Task: estimate the PBEsol on r²SCAN geometries result for Be on the Si site in cobalt disilicide in No. 225 (rich limits from the elemental reference phases or the onset of spontaneous vacancy formation, neglecting secondary compound phases) (remark: not checked against measurements).
Answer: solution energy (Co-rich, Be from bulk Be) 0.34 eV and solution energy (Si-rich, Be from bulk Be) 1.21 eV

Q: What does RPBE on r²SCAN geometries give for Fe on the Si site in ruthenium monosilicide in No. 221 (remark: not checked against measurements)?
A: The solution energy (against bulk Fe and bulk Si) is 0.90 eV.

Task: estimate the RPBE on r²SCAN geometries result for Sn on Si's site in Ni3Si in Pm-3m (remark: not checked against measurements).
Answer: solution energy (against bulk Sn and bulk Si) 1.46 eV

Task: estimate the RPBE on rescaled r²SCAN geometries result for B in an interstitial position in hafnium metal in No. 194 (ground-state site, B–Hf coordination number 6, boron uptake from B2H6 with H2 evolution) (remark: the same calculation in r2SCAN missed its lab check on heats of solution).
Answer: solution energy (without zero-point energy) -0.44 eV and solution energy (with zero-point energy from r2SCAN) -0.76 eV

Q: What does optB86b-vdW on r²SCAN geometries give for Ir in an interstitial position in niobium diboride in No. 191 (remark: not checked against measurements; it pushes an atom of B off its site)?
A: The solution energy (against bulk Ir) is 6.39 eV.

Q: What does PBEsol on r²SCAN geometries give for Cr on the Ti site in TiTaN2 in No. 141 (ordered alloy) (remark: not checked against measurements)?
A: The solution energy (against bulk Cr and bulk Ti) is 3.10 eV.

Task: estimate the PBEsol on r²SCAN geometries result for Mn on the C site in molybdenum monocarbide in No. 187 (rich limits from the elemental reference phases or the onset of spontaneous vacancy formation, neglecting secondary compound phases) (remark: not checked against measurements).
Answer: solution energy (Mo-rich, Mn from bulk Mn) 3.98 eV and solution energy (C-rich, Mn from bulk Mn) 4.43 eV

Task: estimate the DFT (r2SCAN) result for Be on the N site in niobium(III) nitride in No. 187 (remark: not checked against measurements).
Answer: solution energy (against bulk Be and N2) 6.22 eV